MgCu4In (F-43m, #216)
functional: r2SCAN+SOC
V/N: 14.2 Å³/atom